Calculated properties

With HSEsol, we obtain for InKTe (Cmcm) a mean atomic volume of 35.5 Å³ per atom.